{"compound": "F-decorated V_P near the interface of In0.5Ga0.5As grown pseudomorphically on InP(001)", "system": "d_int = 2.3 Å (in InP, from interface #1)", "method": "DFT-r2SCAN", "remark": "one site in one model; one charge is only metastable; the same calculation in HSE06 missed its lab check", "ε(+2/+1) − E_VBM, In0.5Ga0.5As [eV]": 0.28}
{"compound": "regular As-As bond + N, near the Al2O3/In0.5Ga0.5As(001) interface, As-terminated", "system": "in the In0.5Ga0.5As, 1.2 Å away from interface 1 with Al2O3, top (001) face, arsenic termination", "method": "TASK", "remark": "one site in one model; includes a wider rearrangement of the stack; the same calculation in HSE06 missed its lab check", "ε(+1/-1) − E_VBM, In0.5Ga0.5As [eV]": 0.05}
{"compound": "an As vacancy near the interface of pseudomorphic In0.5Al0.5As on In0.5Ga0.5As(001)", "system": "2.2 Å into the In0.5Al0.5As from interface 1, at a site bonded to 2 Al + 2 In", "method": "DFT-HSE06", "remark": "one site in one model; one charge is only metastable; includes a wider rearrangement of the stack; this method missed its lab check", "ε(-1/-2) − E_VBM, In0.5Ga0.5As [eV]": 1.29, "thermodynamic transition level (-1/-2), energy below the conduction band edge of In0.5Ga0.5As [eV]": -0.77, "ε(-1/-2) − E_VBM, In0.5Al0.5As [eV]": 1.51, "thermodynamic transition level (-1/-2), energy below the conduction band edge of In0.5Al0.5As [eV]": -0.18}